First-principles data

crystal; symmetry; functional; SC gap [meV]; relative variation of the superconducting energy gap Δ [%]; London penetration depth λL [nm]; SC coherence length (ξ) [nm]; γ (with electron-phonon mass enhancement) [mJ/(K² mol of formula units)]; density of states at the Fermi level for both spins [per eV per atom]
Hf6Al2N; Fm-3m; r2SCAN; 1.5; 10; 120; 14; 41; 0.97